First-principles data

| formula | symmetry | system | method | strain averaged over the two transverse directions [%] |
|---|---|---|---|---|
| AlB2-type TaB2 | P6/mmm | -0.5% uniaxial strain along [0001] | r2SCAN | 0.144 |
| MgTiF6 | P-31c | -3% uniaxial strain along [0001] | HSE06 | 0.595 |
| AsGa2In2N3 | P3m1, #156 | under uniaxial strain of +1.6% in the [0001] direction | r2SCAN | -0.416 |
| CdLi2SiTe4 | I-42m, #121 | under uniaxial strain of -2.25% in the [001] direction | HSE06 | 0.682 |
| Cl2CuO2Sr2 | I4/mmm, #139 | under uniaxial strain of +3% in the [110] direction | r2SCAN | -0.829 |
| CMo2N3Ta2 | P3m1, #156 | under uniaxial strain of +1% in the [0001] direction | r2SCAN | -0.239 |
| GaMg4Pt2Sn | P-6m2, #187 | under uniaxial strain of +0.5% in the [1-100] direction | r2SCAN | -0.168 |
| Ga2NbV2 | P4/mbm, #127 | under uniaxial strain of -1.6% in the [110] direction | r2SCAN | 0.472 |